Compound & System & Theory & E_vac − E_CBM [eV] \\
\hline
LiBeAs & (100)-cut slab, approximately 9 Å thick, indexed in the unit cell of the ordered structure & r2SCAN meta-GGA & 2.99 \\